| Formula | Space group | Functional | Remark | Magnetic moment [μB/atom] |
|---|---|---|---|---|
| V₅B₁₂ | P6/mmm | r2SCAN | - | 0.0 |
| HfNi₆Si₄ | P6̄m2 | r2SCAN | - | 0.0 |
| Hg2SnSe4 | I-4 | r²SCAN+rVV10 | - | 0.0 |
| HfCoP | Pnma | r2SCAN | - | 0.0 |
| RhPO₄ (rhodium phosphate) | Pnma | r2SCAN | - | 0.0 |
| GdSb12As11Te36 | Cm | r²SCAN+rVV10 | the magnetic order is undecided | 0.1 |
| Sc₃GeN₂ | P6₃/mmc | r2SCAN | - | 0.0 |
| AlCrO₃ | R3̄ | HSE06 | - | 0.0 |
| Li₈GeO₆ | P6₃cm | r2SCAN | - | 0.0 |
| ScHf₅Pd₁₆Si₇ | I4mm | r2SCAN | - | 0.0 |
| In3O2(OH)4F | P21/m | HSE06+D3 | - | 0.0 |
| Cs₂Mg₂RhSb₃O₁₂ | P1̄ | r2SCAN | - | 0.0 |